Computed values

With MACE-MPA-0 (machine-learned potential), we obtain for a neutral missing Ga atom (site 2 of 3) in Ba2Ga4PtZn3 [P-4m2] (30-atom cell, from the pure elements) a defect formation energy of 0.95 eV.

Calculations on a neutral missing O atom (site 1 of 3) in AlFeLi2O4 [Pmn21] (32-atom cell, from the pure elements) with r²SCAN (remark: doubtful: it includes the strain energy of another functional's geometry) yield a defect formation energy of 5.05 eV.

With GGA-PBEsol, we obtain for a neutral Sc-on-Zn antisite defect (site 1 of 3) in Au4ScZn3 [P4/mmm] (32-atom cell, from the pure elements) a defect formation energy of -0.27 eV.

With r²SCAN, we obtain for a neutral missing N atom (site 2 of 2) in Ga4N3P [Pmn21] (32-atom cell, from the pure elements) a defect formation energy of 2.85 eV.

Calculations on the neutral O interstitial in GaMg14Sn [P4/mmm] (32-atom cell, from the pure elements) with LAK (remark: doubtful: it includes the strain energy of another functional's geometry) yield a defect formation energy of -4.24 eV.

With MACE-MPA-0 (machine-learned potential), we obtain for a neutral Nb self-interstitial in C2Nb3 [R-3c] (40-atom cell, C-rich) a defect formation energy of 6.99 eV.

With GGA-PBEsol, we obtain for a neutral missing Bi atom in Bi4Ca2Sn [I4/mmm] (28-atom cell, from the pure elements) (remark: doubtful) a defect formation energy of 0.90 eV.

Calculations on a neutral H vacancy (6-fold site) in Fr2MgH4 [I4/mmm] (35-atom cell, from the pure elements) with GGA-PBEsol yield a defect formation energy of 1.12 eV.